Calculated properties

CCSD(T)//ωB97X-D3(BJ) predicts that the ligand-exchange pathway from RhH(CO)4 + AlCl3 to RhCl(CO)4 + AlHCl2 in the gas phase (remark: not checked against measurements) has a ΔH of reaction at 298 K of 145.0 kJ/mol.
harmonic transition-state theory on rev-vdW-DF2 predicts that Cl2* dissociation into 2 Cl* on the Si-terminated IrSi(011) surface (lattice parameters b < a < c) (remark: this method missed its lab check on barriers; no saddle, as the path falls straight to the products; a reactant or product has no intact minimum) has a log₁₀(k_−1/s⁻¹), reverse step, per site with θ = 1 for each reacting adsorbate, T = 300 °C of -15.4.
r2SCAN with a full core hole gives an O atom (neighbours Ga at 1.84 Å (which has 5 O), Ga at 1.86 Å (4 O), Ga at 1.97 Å (6 O)) in amorphous-phase Ga2O3 (defect-free, melt-quenched sample 3, broadened by 1 eV, energy scale aligned to the experimental peak of ZnO) (remark: such values missed their lab check; a learned potential made the glass) a leading-edge position of the O K-edge XAS at σ_abs = 0.25 Mb of 532.63 eV, a center of gravity of the O K-edge absorption from 528 to 548 eV of 539.09 eV, an O K-edge XANES peak energy (peak 1 of 2) of 534.8 eV and an O K-edge absorption peak energy (2nd of 2 peaks) of 540.0 eV.
DFT-HSE06 predicts that the Au–Sb complex (AuSi–SbSi) in diamond cubic silicon (net magnetization 1 μB (q = +1), 2 μB (q = 0)) (remark: the spin is unsure) has a mass-weighted displacement ΔQ between charge states +1 and 0 of 1.93 amu^½ Å and a peak atomic displacement for the +1/0 charge-state pair of 0.12 Å.